DFT results

With r2SCAN meta-GGA, we obtain for an O vacancy filled by one H in amorphous In-Ga-Zn oxide, In:Ga:Zn atomic ratio 4:1:1 (Fermi level at the conduction band minimum, against ½O2 and ½H2) (remark: a learned potential made the glass; not checked against measurements) a standard deviation of the defect formation energy across sites (q = +1) of 0.37 eV.
Calculations on CH2NH adsorbed on Hf/N-terminated HfN(100) with rev-vdW-DF2 (remark: this method missed its lab check on binding energies) yield a ΔG of adsorption at 200 °C and a pressure of 10 Pa, harmonic adsorbate model of -0.74 eV, a ΔG of adsorption at 300 °C and a pressure of 10 Pa, harmonic adsorbate model of -0.49 eV and a ΔG of adsorption at 400 °C and a pressure of 10 Pa, harmonic adsorbate model of -0.23 eV.
With ωB97M-V/C-PCM//B3LYP-D4, we obtain for the aqueous cleavage of the Si-N bond of Si(NH2)2(OH)-NHSiH3 (a cluster model of silicon nitride) by two HF (3 further explicit waters, etchant at 1 mol/L, its parts already together, associative path) (remark: this method missed its lab check) a Gibbs free energy of the reactant complex relative to the separated reactants at 25 °C of -12.2 kJ/mol, a free energy of the Si–F bond-forming transition state TS1 relative to the isolated reactants at 25 °C of 9.3 kJ/mol, a Gibbs free energy of the first intermediate (adduct) relative to the separated reactants at 25 °C of -38.4 kJ/mol, a Gibbs free energy of TS2 (3 H transfers) relative to the separated reactants at 25 °C of -20.8 kJ/mol, a Gibbs energy ΔG of the 2nd intermediate (addition complex) relative to the infinitely separated reactants at 25 °C of -65.2 kJ/mol and a free energy of the Si–F bond-forming transition state TS3 relative to the isolated reactants at 25 °C of -35.8 kJ/mol.
With PBEsol on HSE06 geometries, we obtain for Al on Zr's site in HfZrO4 [Pc] (polar orthorhombic phase, Hf and Zr in alternate (001) planes, charge +1, spin 1, about C1 symmetry, nucleus: Al with 6 O at 1.90 to 2.03 Å, part of the defect, 1.95 Å from the atom with the most spin) (remark: a lower, rearranged state exists) a ²⁷Al nuclear quadrupole coupling constant (NQCC) of 5.77 MHz and a site spin magnetisation (Voronoi-cell integration) of -0.011 electrons.